Au on Mo's site in free-standing monolayer 2H-MoSe2 by HSE06 (remark: such sites, shapes and spins missed their lab check) → spin magnetic moment per supercell, charge state +2 3 μB, minimum Au–Se distance for defect charge +2 2.49 angstrom, Bader charge of the Au atom in charge state +2 -0.02 e, minimum Au–Se distance for defect charge +1 2.48 angstrom, Bader charge of the Au atom in charge state +1 0.01 e, minimum Au–Se distance for defect charge 0 2.46 angstrom
O vacancy near the amorphous Al₂O₃/amorphous InGa₃Zn₂O₈ interface, interface 2, depth 3.9 Å into a-InGa₃Zn₂O₈, CN(Ga) = 2, CN(Zn) = 1 by HSE06 (remark: one site in one model) → total spin magnetisation in charge state +1 1 μB, d_min(Ga-Zn) across the vacancy, q = +1 3.01 angstrom, Hirshfeld spin moment of the Ga atom carrying the most spin, charge state +1 0.35 μB
C on Si's site near the interface of nitrided SiO2 on 4H-SiC(11-20), 0.9 Å into the 4H-SiC from interface 2, at a site bonded to 1 C + 2 N + 1 O by HSE06 (remark: one site in one model) → total spin magnetisation in charge state 0 0.00 μB, shortest bond distance from the C atom, to a neighbouring O, charge state 0 1.412 angstrom, IAO atomic charge of C for the defect in charge state 0 0.46 e
oxygen vacancy near the interface of silicon (001) with Si₄O₅N₂, 0.6 Å from interface 1 in a-Si₄O₅N₂, coordinated by 2 Si by HSE06 (remark: one site in one model) → total spin magnetisation in charge state -2 0.00 μB, closest Si–Si distance across the vacancy at charge -2 4.18 angstrom
NO/h-BN (single molecule, free-standing monolayer, vacancy of one N and its three neighbours, 6 rim atoms replaced by O), in its physisorption well on the way in by RPBE-D3(0) on r2SCAN+rVV10 geometries → total magnetic moment 1 μB
Cl-decorated O vacancy near the interface of amorphous HfO₂ on amorphous In₂O₃, d_int = 1.3 Å (in a-In₂O₃, from interface #1) by HSE06 (remark: one site in one model) → total spin magnetisation in charge state +1 0.00 μB, shortest bond distance from the Cl atom, to a neighbouring In, charge state +1 2.4 angstrom, IAO atomic charge of Cl for the defect in charge state +1 -0.10 e
defect complex V_O + 2 F near the heterointerface of an amorphous Al₂O₃ film on amorphous InGaZn₄O₇, d_int = 0.2 Å (in a-InGaZn₄O₇, from interface #2) by HSE06 (remark: one site in one model) → total spin magnetisation in charge state 0 0.00 μB
an N dangling bond (backed by three Ga) with O in place of the N near the interface of Al2SiO5 on GaN(0001), 1.2 Å into the GaN from interface 2, the N face, (000-1), of GaN against Al2SiO5 by HSE06 (remark: one site in one model) → total spin magnetisation in charge state +1 1 μB, shortest bond distance from the O atom, to a neighbouring Ga, charge state +1 1.894 angstrom, IAO atomic charge of O for the defect in charge state +1 -0.73 e, Hirshfeld spin moment of the N atom carrying the most spin, charge state +1 0.73 μB